DFT results

When Pr4Sc3Rh5O18 (praseodymium scandium rhodium oxide) (P2_1/c) is calculated with a learned potential, harmonic, on a structure that the potential relaxed and DFT didn't, the wavenumber of the lowest-lying q = 0 optical phonon computed with an ML potential (negative for an unstable mode) is 38 cm^-1, the maximum phonon frequency at Γ from a machine-learned interatomic potential (no NAC) is 736 cm^-1, the lowest phonon frequency at cell-doubling wavevectors from a machine-learning potential (negative if imaginary) is 18 cm^-1, the MLIP minimum phonon frequency ω_min (negative if imaginary, otherwise 0) is 0 cm^-1, the MLIP maximum phonon frequency is 745 cm^-1 and the average vibrational frequency calculated with a machine-learned force field is 354 cm^-1.

When Th2Zn17 intermetallic (R-3m) is calculated with r²SCAN, the solar absorptance α_s (flat surface) is 33 %, the Q_LSP (−ε′/ε″) at 350 nm is 0.48, the reflectance at 350 nm is 57 %, the visible light transmittance of a film 10 nm thick is 11 %, the difference in %R between polarizations (λ = 350 nm) is 3 points and the E_p,mid/E_p,max of the three principal plasma energies is 0.89.

When NiLaGeH (P4/nmm) is calculated with r²SCAN, the ρ_calc is 6.83 g/cm³, the energy above the convex hull of competing phases is -32 meV atom⁻¹, the cohesive energy of the solid is 4.45 eV per atom and the DOS at E_F is 0.58 per eV per atom.

When LiFeO2 (lithium iron oxide) (Fd-3m) is calculated with HSE06, the theoretical minimum direct band gap is 2.81 eV and the ρ_calc is 4.34 g/cm³. In experiments on LiFeO2 (cubic, Fm-3m), the density is 4.368 g/cm³ (single crystal).